We ran rVV10 on a sheet of TcCl3 (C2/m) (1 layer) and found that its calculated band gap is 0.0 eV.
When Ti3Pt2PdZn2Al (Amm2) is calculated with HISS (remark: doubtful: the cells may be in different spin or electronic states, so their differences needn't come from the stated change), the density of states within about 0.4 eV of the Fermi level is 0.444 states/eV per atom.
When the (110) surface of EuCrO4 (I41/amd) (10.3 Å film) is calculated with HISS, the largest spin moment on one atom is 5.964 μB.
We ran r2SCAN meta-GGA on the (100) surface of TaRh2Zn (I4/mmm) (6.1 Å film) and found that its surface energy is 2.6 J/m2.
When a neutral platinum vacancy in FePt3 (P63/mmc) (supercell size: 24 atoms) is calculated with HSE06 hybrid DFT (remark: doubtful), the net spin moment of the cell is 29.9 μB.
We ran HISS on the (1 0 1) Ca2LaAu2 surface (P4/mbm) (thickness t = 7.6 Å) (remark: doubtful: it includes the strain energy of another functional's geometry) and found that its surface energy is 0.8 J/m2.
When MgHgSi2P4 (I-4) is calculated with r2SCAN meta-GGA, the mean electron mass is 0.27 m_e.
When the (1 0 0) Mg3Hf2TiN6 surface (C2/m) (thickness t = 13.2 Å) is calculated with HSEsol, the ionization energy is 4.5 eV.
We ran r2SCAN meta-GGA on LaAuGe (P-6m2) and found that its lattice constant a is 4.437 Å, its lattice constant c is 4.246 Å, its density is 9.368 g/cm³, its mean distance to the nearest neighbour is 2.817 Å and its shortest distance between two atoms is 2.562 Å.
We ran r2SCAN meta-GGA on aluminum-site arsenic (site 1 of 2) in InGaAl2N4 (I-4) (1 in every 8 substituted) and found that its lattice constant a is 4.578 Å, its lattice constant c is 9.184 Å, its mean distance from the doped site to its 4 nearest neighbours is 2.077 Å and its change in volume per atom is 1.900 %.
When a film with its surfaces parallel to the (001) planes of La3Ni3Ge2 (around 8 Å in thickness, indices relative to the ordered structure's axes) is calculated with vdW-DF2, the density of states within about 0.2 eV of the Fermi level is 0.961 states/eV per atom.
When a neutral sulfur antisite on the selenium site (site 3 of 4) in Zn3SSe2 (Cm) (36-atom cell, chemical potentials of the pure elements) is calculated with HSE06 hybrid DFT, the defect formation energy is -0.2 eV.
When the (11-20) Zr2GaC surface (R3m) (thickness t = 4.9 Å) is calculated with r²SCAN+SOC, the calculated band gap is 0.0 eV.
When the (1 0 0) InAl2NP2 surface (Imm2) (thickness t = 7.5 Å) is calculated with DFT-LDA, the calculated smallest direct gap is 1.574 eV.
When the (001) surface of PtBiS (P213) (6.3 Å film) is calculated with MS-B86bl, the calculated smallest direct gap is 0.485 eV.
We ran GGA-PBEsol on selenium-site bismuth in a sheet of ScAgP2Se6 (1 in every 18 substituted) (remark: doubtful) and found that its work function is 5.0 eV.
When the (1 0 0) Y4ScAs5 surface (I4/m) (thickness t = 9.0 Å) is calculated with HLE17, the electron affinity is 4.5 eV.
When the (0 1 0) Tl2Cu2HfS4 surface (C2/m) (thickness t = 7.4 Å) is calculated with r2SCAN meta-GGA, the mean distance to the nearest neighbour is 2.447 Å, the distance between the film's outermost nuclei is 6.534 Å and the shortest distance between two atoms is 2.230 Å.
When the (11-20) SrIrCuZn surface (R3m) (thickness t = 6.4 Å) is calculated with HSE06 hybrid DFT (remark: doubtful: it includes the strain energy of another functional's geometry), the surface energy is 1.0 J/m2.
When HgZn3Te4 (Pmm2) is calculated with WC, the energy of formation is -0.2 eV/atom.
When KPtF6 (R-3m) is calculated with GGA-PBEsol, the bulk modulus is 18 GPa.
When CdIn5Al2Sb8 (C2) (near configuration) is calculated with r2SCAN meta-GGA, the calculated widest gap near the Fermi level is 0.476 eV and the calculated gap between filled and empty levels is 0.000 eV.
We ran HSE06 hybrid DFT on Hf substituting for Ag (site 1 of 2) in 4H-Ag (P63/mmc) (1 in 36) and found that its density of states within about 0.4 eV of the Fermi level is 0.263 states/eV per atom.
When the (010) surface of W7Ag (Cmmm) (8.9 Å film) is calculated with vdW-DF3-opt1 (remark: doubtful: it includes the strain energy of another functional's geometry), the surface energy is 3.1 J/m2.